With SCAN, we obtain for In₅GaAl₂P₆Sb₂ in Fmm2, #42 (remark: doubtful: it includes the strain energy of another functional's geometry) an E_f of -0.34 eV atom⁻¹.
With BLYP, we obtain for a (001)-oriented surface of orthorhombic platinum silicide (5.9 Å thick film) a D(E) averaged from about 0.2 eV below to about 0.2 eV above EF of 0.546 states/eV per atom.
With MACE-MPA-0 (machine-learned potential), we obtain for Cu substituting for Fe in Fe in Fm-3m (1 in 27) a substitution energy of 0.42 eV.
With PBE+D3(BJ), we obtain for Bi substituting for Te in Sb2Se2Te in R-3m (1 in 7) a cell parameter a of 4.106 Å, a c of 28.53 Å, an average distance from the dopant site to its 6 nearest neighbors of 3.113 Å and a change in cell volume per atom of -0.388 %.
With LAK, we obtain for a (11-20)-oriented surface of CaGaGeH in P3m1, #156 (10.4 Å thick film) (remark: doubtful: it includes the strain energy of another functional's geometry) a γ_surf of 0.75 J/m².
Calculations on a neutral vacancy on the Cu sublattice (V_Cu) in CuSnF₆ (copper tin fluoride) in P-1, #2 (32-atom supercell) with DFT (r2SCAN) yield a cell spin magnetic moment of 5 Bohr magnetons and a largest atomic spin magnetic moment of 1.158 Bohr magnetons.
Calculations on InAg2AuO2 in P21/m with DFT (PBE) yield an E_f of -0.18 eV atom⁻¹.
Calculations on the (100) surface of Mn2AlAs in P21 (14.1 Å film) with DFT (PBE) yield a magnetic moment per atom of 1.05 μ_B/atom.